Calculated properties

| Compound | Symmetry | System | Theory | Calculated band gap [eV] | lab value |
|---|---|---|---|---|---|
| alpha-Ta2C | P-3m1 | at 3 GPa | DFT-PBE | 0.00 | Ta2C (P-3m1) at ambient pressure: band gap 0 eV (a metal, no gap) |
| rutile SnO2 | P42/mnm | +3% biaxial strain in the (001) plane | HSE06@PBE | 2.46 | unstrained SnO2 (tetragonal, P42/mnm): band gap 3.6 eV |